## monoclinic ordered LiBa0.5Sr0.5P (space group C2/m)
DD-PBE0 results
calculated E_g: 1.51 eV

## (110) orthorhombic BrClPb surface (space group Pnma), 3.9 Å thin film
HSE06 results
calculated E_g: 4.16 eV

## (100) monoclinic Co2La2Mg surface (space group C2/m), 8.7 Å thin film
HSE06 results
calculated E_g: 0.00 eV

## (010) orthorhombic GaSe2Y3 surface (space group Immm), 8.6 Å thin film
HSEsol results
calculated E_g: 0.00 eV

## hexagonal Hf3In3Zr (space group P6_3/m)
HSE06 results
calculated E_g: 0.00 eV

## (110) tetragonal AgCu2Pt surface (space group P4/mmm), 7.9 Å thin film
HSE06 results
calculated E_g: 0.00 eV

## (010) orthorhombic NTiZr2 surface (space group Immm), 4.1 Å thin film
r2SCAN+SOC results
calculated E_g: 0.00 eV

## (110) tetragonal AlNi2V surface (space group P4/mmm), 5.6 Å thin film
r2SCAN results
calculated E_g: 0.00 eV
observed: bulk AlNi2V (Heusler, Fm-3m): band gap 0 eV (a metal, no gap)

## (100) orthorhombic Br3ClMgRb2 surface (space group Immm), 12.5 Å thin film
r2SCAN+D3(BJ) results
calculated E_g: 4.27 eV

## cubic Be7C4Mg (space group P-43m)
PBEsol results
calculated E_g: 0.89 eV

## (10-11) rhombohedral MgNi4P2 surface (space group R-3m), 9.7 Å thin film
HSE06 results
calculated E_g: 0.00 eV

## (010) orthorhombic GaMgPd surface (space group Pnma), 6.3 Å thin film
r2SCAN+SOC results
calculated E_g: 0.00 eV

## SrMgAg (space group P4/nmm), (100) surface, 11.3 Å film
HSE06 results
calculated E_g: 0.00 eV

## (110) tetragonal In5Sc4Ti surface (space group P4/mmm), 8.8 Å thin film
HISS results
calculated E_g: 0.00 eV

## monoclinic ordered Sn0.1Ge0.1Si0.8 (space group Cm)
r2SCAN results
calculated E_g: 0.43 eV

## (010) monoclinic Te3Ti2 surface (space group C2/m), 5.6 Å thin film
r2SCAN+SOC results
calculated E_g: 0.00 eV